Calculated properties

| Formula | Case | Functional | Remark | ¹⁷O quadrupole coupling constant (C_Q) [MHz] |
|---|---|---|---|---|
| low-density amorphous InGaZnO$_4$ (5.53 g/cm³) | O atom (bonded to 1 Ga and 3 Zn; 2.33 Å from the defect) at an O vacancy (charge 0; the missing O was bonded to 2 Ga and 3 Zn; nearest metals Zn at 1.7 Å, Ga at 1.7 Å, Ga at 2.3 Å, Zn at 2.4 Å and Zn at 2.5 Å) | LAK on r2SCAN geometries | such values missed their lab check; a learned potential made the glass | -1.89 |